Simulation summary

Q: What does HISS+SOC give for a (10-10)-oriented surface of AuRhO2 [P6_3/mmc, No. 194] (d_slab = 13.3 Å)?
A: The ionization potential is 5.44 eV.

Task: estimate the r2SCAN result for the (001) surface of Sr2Pb [Pnma] (15.1 Å film).
Answer: ionization potential 2.59 eV

Q: What does optB86b-vdW give for a (010)-oriented surface of Ge2Bi2Se5 [Cm, No. 8] (d_slab = 11.5 Å)?
A: The ionization potential is 4.78 eV.

Task: estimate the LDA result for a 2D form of AlSCl [P3m1, No. 156] (number of layers: 3) (remark: doubtful).
Answer: ionization potential 7.85 eV